Simulation summary

Compound & Space group & System & Functional & Remark & Result \\
\hline
Al$_{5}$Co$_{4}$Si & C2/m, No. 12 & - & r²SCAN & - & average DOS within approximately ±0.2 eV of the Fermi level 0.536 states/eV per atom \\
Pd$_{6}$Pt$_{2}$Nb(001) surface & C2/m, No. 12 & t$_{film}$ = 11.8 Å & HSE12s & - & average DOS within approximately ±0.2 eV of the Fermi level 0.539 states/eV per atom \\
ordered YAs$_{0.2}$Sb$_{0.8}$ & I4/mmm, No. 139 & - & LDA & - & average DOS within approximately ±0.2 eV of the Fermi level 0.136 states/eV per atom \\
ordered Ta$_{0.6}$Nb$_{0.4}$W(110) surface & P2/m, No. 10 & t$_{film}$ = 4.7 Å & HSE06 & - & average DOS within approximately ±0.2 eV of the Fermi level 0.622 states/eV per atom \\
Al$_{5}$CuNi$_{2}$Ti$_{2}$(100) surface & P4/mbm, No. 127 & t$_{film}$ = 17.4 Å & MVS & - & average DOS within approximately ±0.2 eV of the Fermi level 0.443 states/eV per atom \\
FeIr5In4 & P4/mmm & (110) surface, 8.5 Å film & HSE06 & - & average DOS within approximately ±0.2 eV of the Fermi level 0.369 states/eV per atom; spin polarization around the Fermi energy -1.49 %; maximum spin magnetic moment on a single atom 3.630 Bohr magnetons \\
ReFeCa$_{2}$O$_{6}$(010) surface & P2$_{1}$/c, No. 14 & t$_{film}$ = 8.3 Å & LDA & doubtful & average DOS within approximately ±0.2 eV of the Fermi level 0.331 states/eV per atom; spin polarization around the Fermi energy -68.43 %; maximum spin magnetic moment on a single atom 3.318 Bohr magnetons \\
Pd2CuAl3 & P4/mmm & - & PBEsol & - & average DOS within approximately ±0.2 eV of the Fermi level 0.280 states/eV per atom; Hill-averaged shear modulus G$_{H}$ 55.32 GPa; aggregate Young's modulus Y (VRH) 148.4 GPa; stiffness matrix element C11 192.6 GPa; stiffness matrix element C12 136.0 GPa; stiffness matrix element C13 140.1 GPa \\